First-principles data

formula  case  theory  remark  highest harmonic vibrational wavenumber of the guest in the rigid glass [cm-1]  harmonic wavenumber ν̃ of the 2nd highest guest mode in a rigid glass matrix [cm-1]  3rd highest harmonic eigenfrequency of the guest with the glass immobilised [cm-1]  harmonic wavenumber ν̃ of the 4th highest guest mode in a rigid glass matrix [cm-1]  harmonic wavenumber ν̃ of the 5th highest guest mode in a rigid glass matrix [cm-1]
amorphous SiO2 structure of typical density obtained via bond-switching moves  one H2 molecule, at one cell's bottleneck, in a ring of 7 Si and 7 O atoms, centred 2.39 Å from the nearest atom of the undisturbed glass, closest contact H to O 2.39 Å, at the transition state  r2SCAN+rVV10  the glass is a bond-switching model  4460  580  440  250  170
organosilicate glass (SiCOH) with two methyl groups to three Si (modelled as Si27C18O45H54)  one N2 molecule, at one cell's bottleneck, centred 1.83 Å from the nearest atom of the undisturbed glass, closest contact N to H 2.52 Å, at the transition state  r2SCAN+rVV10  the glass is a bond-switching model; one of the path's saddles is unconfirmed, so the barrier may be too low; the top is approximate, as no saddle converged  2490  170  160  100  60